Simulation summary

We ran HISS on MnAl₂GeO₆ in R3, rhombohedral and found that its calculated band gap is 5.40 eV.

We ran WC on Al2Se3 in Imm2 and found that its calculated band gap is 1.43 eV. In the lab, Al2Se3 (wurtzite, P63mc) shows a band gap of 3.1 eV (298 K).

We ran GGA-PBEsol on Ba₂TlSbO₆ in Fm3̄m, cubic (-3% equibiaxial strain in (001)) and found that its calculated band gap is 0.17 eV.

When KNaZnCdBiSb in P3m1, trigonal is calculated with DFT-LDA, the calculated band gap is 0.00 eV.